* C6H8Cl2N4S2 in P21/c: r2SCAN+rVV10 electron mass (along b) 1.4 m_e